DFT results

With r²SCAN, we obtain for a (201) slab of Fe-Sn compound Fe$_{5}$Sn (No. 12) a work function of 3.95 eV.
Calculations on a (221) slab of Sc-Zr-Co compound ScZr$_{2}$Co (No. 62) (no spin) with r²SCAN yield a work function of 3.55 eV.
Calculations on the (100) surface of YAg8 (I4/mmm) with r²SCAN yield a work function of 4.25 eV.
With r²SCAN, we obtain for a (001) slab of Sr-Ac-Rh compound SrAcRh (No. 62) a work function of 2.39 eV.
With r²SCAN, we obtain for the (114) surface of Pt2Sn (I4/mmm) a work function of 4.68 eV.
With r²SCAN, we obtain for the (21-31) surface of TmFe3Si2 (P6/mmm) a work function of 3.93 eV.
With PBEsol, we obtain for a (100) slab of cubic zirconium carbide a work function of 4.17 eV. In experiments on ZrC (Fm-3m), the work function is 3.94 eV (thermionic emission).
Calculations on a (411) slab of Zr-Ga compound Zr$_{5}$Ga$_{3}$ (No. 140) with r²SCAN yield a work function of 3.79 eV.